Computed values

monoclinic hafnium oxide, pair made of a vacancy on the oxygen sublattice and a substitutional yttrium impurity at the hafnium site, charge 0, spin 1/2, on the O site with 3 Hf at a mean 2.08 Å, about C1 symmetry, nucleus: Hf with 6 O at 2.03 to 2.22 Å, with the most spin by r²SCAN on HSE06 geometries (remark: hardly checked against measurements for such a metal; the orbital term is left out, and may be large; the isotropic part lacks core polarization) => isotropic hyperfine coupling constant of ¹⁷⁷Hf 179 MHz, ¹⁷⁷Hf anisotropic hyperfine parameter b (A∥ = a + 2b) 13.6 MHz